DFT results

When NdMo2O7 [Pnma] is calculated with r²SCAN, the E_f is -2.54 eV atom⁻¹.
When the (100) surface of Ba4FeNbO8 [P21/c] is calculated with r²SCAN+U, the surface formation energy is 0.62 J/m².
We ran r²SCAN on the (0001) surface of NaLi3S2 [P-3m1] (remark: may be polar) and found that its surface formation energy is 1.00 J/m².
We ran r²SCAN on Ti5NiSb3 [P63/mcm] and found that its bulk modulus K is 129 GPa.
We ran r²SCAN+U+rVV10 on Mg2O(SO4) [Pnma] and found that its E_f is -2.36 eV atom⁻¹.
When CaRuSiSe5 [Pc] is calculated with r²SCAN, the cell volume per atom is 24.6 Å3/atom.
When Er4MgCo [F-43m] is calculated with r²SCAN, the G-modulus is 20 GPa and the elastic modulus (E) is 54 GPa.
When BaNiAlSi2 [R-3m] is calculated with r²SCAN, the mass density is 4.61 g cm⁻³, the energy relative to competing phases is 22 meV atom⁻¹, the atomization energy per atom is 4.45 eV atom⁻¹ and the total DOS at the Fermi energy is 0.41 per eV per atom.
We ran r²SCAN on HfTi6Mn8Al [Pm-3m] and found that its E_f is -0.13 eV atom⁻¹.
When Ta2Nb6Ge [R-3] is calculated with r²SCAN, the G-modulus is 43 GPa and the elastic modulus (E) is 120 GPa.
When MnInMoO4 [Imma] is calculated with r²SCAN+U, the maximum atomic magnetic moment μ_max is 4.20 μB, the magnetisation μ0M is 0.00 T and the lowest energy among non-FM spin configurations, referenced to FM is -69 meV per magnetic atom.
When MgMn2N2 [P42/nmc] is calculated with r²SCAN, the maximum atomic magnetic moment μ_max is 3.27 μB, the magnetisation μ0M is 0.00 T and the lowest energy among non-FM spin configurations, referenced to FM is -731 meV per magnetic atom.